First-principles data

formula & space group & case & method & remark & result \\
\hline
Ca2Ga2O5 & Ima2 & - & DFT-r2SCAN & - & elastic constant (C44) 59.4 GPa; elastic constant (C55) 72.2 GPa; elastic constant (C66) 81.9 GPa \\
Gd$_4$Zr$_3$O$_{12}$ & P1, no. 1 & at 300 K & DFT-r2SCAN & - & frequency below which heat is carried (50%) 49 cm-1; frequency below which heat is carried (90%) 146 cm-1 \\
BaPtTeO$_6$ & P312, no. 149 & conduction electrons & r²SCAN + SOC & - & Seebeck coefficient at 600 K (doping 1e+18 per cm³) -715 μV/K; Seebeck coefficient at 600 K (doping 1e+19 per cm³) -517 μV/K; Seebeck coefficient at 600 K (doping 1e+20 per cm³) -325 μV/K; Seebeck coefficient at 600 K (doping 1e+21 per cm³) -158 μV/K \\
TiMnPtAl & F$\bar{4}$3m, no. 216 & - & DFT-r2SCAN & - & elastic constant (C11) 360 GPa; elastic constant (C12) 132 GPa; elastic constant (C44) 126 GPa \\
Sc$_3$ZrO$_6$ & P2$_1$/m, no. 11 & at 300 K & DFT-r2SCAN & - & cubic forces at classical thermal displacements percent of harmonic 14; four phonon percent of heat carrying phonons scattering 3; tunnelling percent of conductivity 6 \\
Y3In3HfSe8 & R-3m & holes & r²SCAN + SOC & The undoped crystal's own electrons and holes change the coefficient by 10 μV/K or more up to 10¹⁸ per cm³ at 600 K and up to 10¹⁹ at 900 K, and the second set's often at heavier doping and lower temperature too. Those values hang on the gap, and on giving electrons and holes the same relaxation time. r2SCAN usually makes a gap too narrow. HSE06 gives these bands a gap of 0.60 eV & Seebeck coefficient at 600 K (doping 1e+18 per cm³) 228 μV/K; Seebeck coefficient at 600 K (doping 1e+19 per cm³) 224 μV/K; Seebeck coefficient at 600 K (doping 1e+20 per cm³) 82 μV/K \\
C4H5LiO6 & P21 & electrons & HSE06 + SOC & - & Seebeck coefficient at 300 K (doping 1e+18 per cm³) -777 μV/K; Seebeck coefficient at 300 K (doping 1e+19 per cm³) -579 μV/K; Seebeck coefficient at 300 K (doping 1e+20 per cm³) -381 μV/K; Seebeck coefficient at 300 K (doping 1e+21 per cm³) -187 μV/K \\
Mn3PtS8 & R-3m & at 600 K & r²SCAN+rVV10 & - & lattice thermal conductivity (a) 16 W/(m K); lattice thermal conductivity (b) 16 W/(m K); lattice thermal conductivity (c) 1.5 W/(m K) \\
W$_3$Mo & P4/mmm, no. 123 & - & DFT-r2SCAN & - & mean on site force constant (W) 285 N/m; mean on site force constant (Mo) 278 N/m \\
monoclinic double perovskite Sr$_2$YNbO$_6$ & - & holes in the valence band & HSE06 + SOC & The holes are so heavy that they may hop rather than move in bands, which the calculation assumes & Seebeck coefficient at 900 K (doping 1e+18 per cm³) 911 μV/K; Seebeck coefficient at 900 K (doping 1e+19 per cm³) 713 μV/K; Seebeck coefficient at 900 K (doping 1e+20 per cm³) 514 μV/K; Seebeck coefficient at 900 K (doping 1e+21 per cm³) 317 μV/K \\
α-NaVO$_3$ & - & conduction electrons & HSE06 + SOC & The electrons are so heavy that they may hop rather than move in bands, which the calculation assumes & Seebeck coefficient at 900 K (doping 1e+18 per cm³) -911 μV/K; Seebeck coefficient at 900 K (doping 1e+19 per cm³) -713 μV/K; Seebeck coefficient at 900 K (doping 1e+20 per cm³) -514 μV/K; Seebeck coefficient at 900 K (doping 1e+21 per cm³) -315 μV/K \\
Cd$_2$SnSiP$_4$ & I$\bar{4}$, no. 82 & - & DFT-r2SCAN & - & rms displacement along one axis at 298 K (Cd) 0.113 Å; rms displacement along one axis at 298 K (Sn) 0.090 Å; rms displacement along one axis at 298 K (Si) 0.085 Å; rms displacement along one axis at 298 K (P) 0.092 Å \\
SrAg$_2$GeSeS$_3$ & P1, no. 1 & conduction electrons & HSE06 + SOC & - & Seebeck coefficient at 900 K (doping 1e+18 per cm³) -502 μV/K; Seebeck coefficient at 900 K (doping 1e+19 per cm³) -310 μV/K; Seebeck coefficient at 900 K (doping 1e+20 per cm³) -159 μV/K \\
Hf$_3$SiO$_8$ & P$\bar{4}$3m, no. 215 & - & DFT-r2SCAN & - & rms displacement along one axis at 0 K (Hf) 0.027 Å; rms displacement along one axis at 0 K (Si) 0.039 Å; rms displacement along one axis at 0 K (O) 0.051 Å \\
LiAlGe & F-43m & - & r²SCAN + SOC & The undoped crystal's own electrons and holes change the coefficient by 10 μV/K or more up to 10¹⁸ per cm³ at 300 K, up to 10¹⁹ at 600 K and up to 10²⁰ at 900 K, and the second set's often at heavier doping and lower temperature too. Those values hang on the gap, and on giving electrons and holes the same relaxation time. r2SCAN usually makes a gap too narrow. HSE06 gives these bands a gap of 0.35 eV & undoped conductivity over relaxation time (300 K) 0.026 ×10¹⁸ per Ω m s; undoped conductivity over relaxation time (600 K) 0.73 ×10¹⁸ per Ω m s; undoped conductivity over relaxation time (900 K) 2.9 ×10¹⁸ per Ω m s \\
Gd$_2$CBr & P6$_3$/mmc, no. 194 & - & DFT-r2SCAN & - & highest mode slope 6.0 cm-1/GPa; highest mode Gruneisen parameter 1.14; least Gruneisen parameter of modes from 50 cm-1 0.69; bulk modulus 73 GPa \\